{"formula": "cubic Rh2Sb", "sg": "Fm-3m", "xc": "DFT-r2SCAN", "D(E) averaged from about 0.2 eV below to about 0.2 eV above EF [states/eV per atom]": 0.401, "⟨vF⟩ [10⁵ m/s]": 7.395}
{"formula": "cubic TiNbAl4", "sg": "F-43m", "xc": "TM", "mean atomic volume [A^3/atom]": 16}
{"formula": "tetragonal TiNb2Mn3", "sg": "P4/mmm", "case": "+0.5% strain applied along the [100] axis", "xc": "SevenNet-l3i5 (machine-learned potential)", "mean atomic volume [A^3/atom]": 14}
{"formula": "tetragonal PbTiO3", "sg": "P4mm", "xc": "DFT-HSE06", "remark": "doubtful: it relaxed to a cell whose proportions differ from the given one's by over 8%", "theoretical direct gap Eg,dir [eV]": 3.975}
{"formula": "orthorhombic LuSi", "sg": "Cmcm", "xc": "optB88-vdW", "mean atomic volume [A^3/atom]": 20}
{"formula": "orthorhombic La2CuGa", "sg": "Pmm2", "xc": "PET-OMat-S (machine-learned potential)", "compression modulus [GPa]": 42}
{"formula": "monoclinic BaAg2SiTe3Se", "sg": "Cm", "xc": "SevenNet-0 (machine-learned potential)", "Debye temperature from elastic constants [K]": 129.5}
{"formula": "tetragonal ordered Ge0.25Si0.75", "sg": "P-4m2", "case": "biaxially strained by +1.5% in the (001) plane", "xc": "DFT-PBEsol", "E_strained − E_unstrained [meV/atom]": 4.445, "direction-averaged in-plane stress σip (positive for tension) [GPa]": 2.294}